Calculated properties

Within DFT-r2SCAN, N migration by the vacancy mechanism in θ-Al2O3 (C2/m) (path: the lowest for long-range travel along one line, on O's site, paired with a vacancy of O, charge -1) (remark: a rival form or path lies close; not checked against measurements) is found to have a migration volume ΔVm = ∂Em/∂P of 2.2 Å³, a rate of change of the diffusion barrier with equibiaxial tensile strain in the (001) plane of -41 meV/% and a strain derivative of the migration barrier for uniaxial stress along [100] (tensile strain positive) of 59 meV/%.